Calculated properties

ZnAl4As4Se in R3m
functional: PBEsol
remark: without LO-TO splitting
highest Γ-point phonon frequency: 381 cm⁻¹

TaIrCo4 in F-43m, +1.5% biaxial strain in the (001) plane
functional: LDA
average DOS within approximately ±0.2 eV of the Fermi level: 1.769 states/eV per atom
spin polarisation near the Fermi level: -49.95 %
maximum atom-resolved spin moment: 0.952 μ_B

Nb3CrAl2C2 in P3m1
functional: HSE12s
calculated electronic band gap: 0.00 eV

Mg2Cd2S3Se in C2
functional: r²SCAN
calculated electronic band gap: 2.30 eV